DFT-PBEsol gives the (1 0 0) facet of Al1 Cu1 Fe1 (space group P4/nmm) (5.8 Å thick layer) a work function of 3.99 eV.
DFT-HSE06 gives Hf1 Sn1 Zr1 (space group Pnma) (remark: doubtful: it includes the strain energy of another functional's geometry) an energy of formation of -0.45 eV per atom.